Calculated properties

1. interstitial C near the interface of SiO2 on the polar faces of 4H-SiC, 1.0 Å into the amorphous SiO2 from interface 1, the Si face, (0001), of 4H-SiC against SiO2, bonded to 1 H + 1 O + 1 Si at charge +2, bonded to 1 O + 3 Si at charge -2: TASK (remark: one site in one model; a metastable level in HSE06; the defect moves or rebonds away from this site; the same calculation in HSE06 missed its lab check) +2/+1 trap level above the valence band edge of 4H-SiC 0.15 eV